First-principles data

| crystal | space group | method | remark | E_mix (ref. Li3Cl2Br and Na3Cl2Br, both Immm) [meV per atom] |
|---|---|---|---|---|
| monoclinic Br2Cl4Li3Na3 | C2/m, monoclinic | WC | doubtful: it includes the strain energy of another functional's geometry | 19.32 |